Calculated properties

| crystal | space group | method | remark | energy relative to the composition-weighted average of YSc2In3Te6 and YSc2In3S6 in their C2/m forms [meV atom⁻¹] |
|---|---|---|---|---|
| YSc2In3Te4S2 | C2, No. 5 | hybrid DFT (HSE06) | doubtful: the cell and its end members may not have kept one structure | 8.070 |